| formula | symmetry | case | functional | nearest-neighbor distance of S at the dislocation core [Å] | q_Löwdin(S) at the dislocation core [e] | distance of the lowest-energy site from the dislocation core centre [Å] | excess Voronoi volume of the lowest-energy site, evaluated in the undecorated dislocation core [%] |
|---|---|---|---|---|---|---|---|
| Cu | Fm-3m | interstitial S at the 1/2⟨110⟩ 60° dislocation, Burgers vector 1/2⟨110⟩, line along ⟨110⟩, glide plane (111), one defect per 7.6 Å of line | PBEsol | 2.15 | -0.66 | 2.6 | 2.1 |